HSE06+D3 predicts that tungsten(VI) dichloride dioxide (Cc, no. 9) has a total magnetic moment per atom of 0.00 μ_B/atom.

r²SCAN gives Na3BaSrN (P21/m, no. 11) a volume per atom of 35.8 Å³/atom.

r2SCAN+rVV10 predicts that alpha-dibasic lead sulfate has a total magnetic moment per atom of 0.00 μ_B/atom.

a calculation of effective masses (r2SCAN on HSE06's structure, without spin-orbit coupling) gives double perovskite Ba2LuNbO6 an effective hole mass m_h* along the direction of smallest mass of 1.91 m0, a hole effective mass in the heaviest direction of 1.91 m0, a VB1–VB2 splitting at the VBM of 0.03 eV, a closest approach in energy of the next band to the lowest conduction band in the vicinity of the CBM of 0.00 eV and a minimum splitting between the top two valence bands near the VBM of 0.00 eV.